Computed values

Calculations on Ca3Be2Cu2As4 (P-3m1) with PBEsol (remark: without LO-TO splitting) yield a highest optical phonon frequency at Γ of 461 cm^-1. With HSEsol, we obtain for CaSb2HfO6 (R3) a computed VBM–CBM gap of 4.4 eV. Calculations on CsNa2Bi (Fm-3m) with SCAN yield a harmonic average of the effective mass of holes over crystal directions of 0.131 m0. With HSE06, we obtain for Cs2ZnF5 (P4/mmm) (+1% (001) biaxial strain) (remark: doubtful: the average over energy may be far from the value at the Fermi level itself, and can even change the other way) a density of states within about 0.2 eV of the Fermi energy of 0.699 states/eV per atom. Calculations on Ta5Zr (Cmmm) with r2SCAN yield a density of states within about 0.2 eV of the Fermi energy of 1.418 states/eV per atom. Calculations on BaRh (P63/mmc) with r2SCAN yield a ΔE_f of -0.2 eV/atom. Calculations on Cu2HgSiSe2S2 (Fmm2) with HISS yield a computed VBM–CBM gap of 1.9 eV. With r2SCAN, we obtain for Ba3SSe2 (P-3m1) a Debye temperature (elastic) of 226.7 K.